Simulation summary

HSE06 with spin-orbit coupling run on Ag₂SiO₃ (P2₁2₁2₁, orthorhombic) finished: density-of-states mass of the n side's electrons = 0.50 mₑ, computed excess of its least direct gap over that gap = 0.00 eV
a learned potential, Reuss's bound at 300 K, on a structure that the potential relaxed and DFT didn't run on Rb₈OF₆ (Fm-3m, cubic) finished: Reuss bulk modulus at 300 K by a learned potential = 21.1 GPa
PBEsol run on FeBe₄Al (F-43m, cubic) finished: shear modulus = 139 GPa, Young's modulus = 322 GPa
r²SCAN+rVV10 run on ZnAlAsSe (Pmm2, orthorhombic) finished: formation energy = -0.7 eV per atom